RbAuSe (Pmma, #51); r2SCAN+rVV10 with independent particles and r2SCAN+rVV10's gap; electronic permittivity by independent particles: 6.18; spread of the onset of absorption between polarisations: 1.09 eV
Ca3Ti2ON4 (Immm, #71); r2SCAN+rVV10 with independent particles and HSE06's gap; electronic permittivity by independent particles: 6.02; spread of the onset of absorption between polarisations: 1.63 eV; limiting solar efficiency of a film 500 nm thick: 23.3 %; absorption coefficient at 589 nm: 7.02 per μm